DFT results

Task: estimate the GW (G0W0@PBE) result for Mg3SSeTe [P3m1] (at 2 GPa).
Answer: theoretical energy band gap 2.67 eV

Task: estimate the DFT (PBE) result for CdHg2SeTe2 [I-4m2, tetragonal] (on the lattice of Hg2ZnSeTe2).
Answer: theoretical energy band gap 0.00 eV